Calculated properties

Calculations on H interstitial in amorphous In-Sn-Zn-O (In:Sn:Zn = 4:1:1) (150-atom supercell, sample 6) with HISS (remark: a learned potential made the glass; the activation energy is too high, to judge by measurements on In-Ga-Zn oxides) yield a macroscopic migration barrier, highest saddle on the easiest long-range path minus deepest-site energy, q = +1 of 1.72 eV.
With HISS, we obtain for interstitial H in amorphous In-Si oxide (In:Si = 14:1) (152-atom sample no. 6) (remark: a learned potential made the glass; the activation energy is too high, to judge by measurements on In-Ga-Zn oxides) a macroscopic migration barrier, highest saddle on the easiest long-range path minus deepest-site energy, q = +1 of 1.64 eV.
Calculations on interstitial H in amorphous In-Ga-Mg oxide (In:Ga:Mg = 1:1:1) (154-atom sample no. 4) with r2SCAN meta-GGA (remark: a learned potential made the glass; the activation energy is too high, to judge by measurements on In-Ga-Zn oxides) yield a macroscopic migration barrier, highest saddle on the easiest long-range path minus deepest-site energy, q = +1 of 1.46 eV.